First-principles data

Crystal	Symmetry	System	Theory	Remark	Bethe–Salpeter O 1s photoabsorption cross section at the lowest-energy peak [Mb]
triclinic Pb<sub>3</sub>P<sub>4</sub>O<sub>13</sub>	No. 2	-	the Bethe-Salpeter equation for an X-ray absorption spectrum (on r²SCAN's bands)	-	1.54
tetragonal AlPO<sub>4</sub>	No. 82	-	the Bethe-Salpeter equation for an X-ray absorption spectrum (on r²SCAN's bands)	-	3.45
orthorhombic Ca<sub>3</sub>Zr<sub>2</sub>O<sub>7</sub>	No. 63	-	the Bethe-Salpeter equation for an X-ray absorption spectrum (on r²SCAN's bands)	at one of O's 4 sites	2.30
Ho2O2(SO4)	C2/c	-	the Bethe-Salpeter equation for an X-ray absorption spectrum (on r²SCAN's bands)	at one of O's 3 sites	2.58
hexagonal La<sub>2</sub>Si<sub>3</sub>O<sub>9</sub>	No. 176	-	the Bethe-Salpeter equation for an X-ray absorption spectrum (on r²SCAN's bands)	at one of O's 2 sites	1.08
orthorhombic Zn<sub>2</sub>BeO<sub>3</sub>	No. 36	-	the Bethe-Salpeter equation for an X-ray absorption spectrum (on r²SCAN's bands)	at one of O's 2 sites	1.85
rhombohedral Y<sub>6</sub>WO<sub>12</sub>	No. 148	-	the Bethe-Salpeter equation for an X-ray absorption spectrum (on r²SCAN's bands)	at one of O's 2 sites	1.90
tetragonal TiSn<sub>2</sub>O<sub>6</sub>	No. 136	-	the Bethe-Salpeter equation for an X-ray absorption spectrum (on r²SCAN's bands)	at one of O's 2 sites	0.76
Y3InO6	Ia-3	element: O	the Bethe-Salpeter equation for an X-ray absorption spectrum (on r²SCAN's bands)	-	1.48
tetragonal ordered Ba<sub>0.8</sub>Sr<sub>0.2</sub>O	No. 87	-	the Bethe-Salpeter equation for an X-ray absorption spectrum (on r²SCAN's bands)	at one of O's 2 sites	1.82
trigonal La<sub>2</sub>O<sub>2</sub>Te	No. 164	-	the Bethe-Salpeter equation for an X-ray absorption spectrum (on r²SCAN's bands)	-	1.33
triclinic Ca<sub>2</sub>V<sub>2</sub>O<sub>7</sub>	No. 2	-	the Bethe-Salpeter equation for an X-ray absorption spectrum (on r²SCAN's bands)	at one of O's 7 sites	1.28
ThSiO4	I41/amd	-	the Bethe-Salpeter equation for an X-ray absorption spectrum (on r²SCAN's bands)	-	1.29
orthorhombic Ag2SO4	Fddd	-	the Bethe-Salpeter equation for an X-ray absorption spectrum (on r²SCAN's bands)	-	2.91
tetragonal Ba<sub>3</sub>SiO<sub>5</sub>	No. 140	-	the Bethe-Salpeter equation for an X-ray absorption spectrum (on r²SCAN's bands)	at one of O's 2 sites	1.90
rhombohedral Sr<sub>2</sub>CuO<sub>2</sub>Br	No. 166	-	the Bethe-Salpeter equation for an X-ray absorption spectrum (on r²SCAN's bands)	-	2.17
monoclinic NaBiO<sub>2</sub>	No. 15	-	the Bethe-Salpeter equation for an X-ray absorption spectrum (on r²SCAN's bands)	-	1.97
trigonal LaNb<sub>7</sub>O<sub>19</sub>	No. 150	-	the Bethe-Salpeter equation for an X-ray absorption spectrum (on r²SCAN's bands)	at one of O's 10 sites	1.96
Ca4YO(BO3)3	Cm	-	the Bethe-Salpeter equation for an X-ray absorption spectrum (on r²SCAN's bands)	-	1.97
tetragonal KCuO	No. 139	-	the Bethe-Salpeter equation for an X-ray absorption spectrum (on r²SCAN's bands)	-	2.14
orthorhombic SrO<sub>3</sub>	No. 41	-	the Bethe-Salpeter equation for an X-ray absorption spectrum (on r²SCAN's bands)	at one of O's 2 sites	5.50
β-Zn3(PO4)2	P21/c	-	the Bethe-Salpeter equation for an X-ray absorption spectrum (on r²SCAN's bands)	at one of O's 8 sites	2.65
beta-ZnMoO<sub>4</sub>	-	element: O, site: O2	the Bethe-Salpeter equation for an X-ray absorption spectrum (on r²SCAN's bands)	at one of O's 2 sites	1.93
α-Bi(SeO<sub>3</sub>)Cl	-	-	the Bethe-Salpeter equation for an X-ray absorption spectrum (on r²SCAN's bands)	at one of O's 3 sites	1.81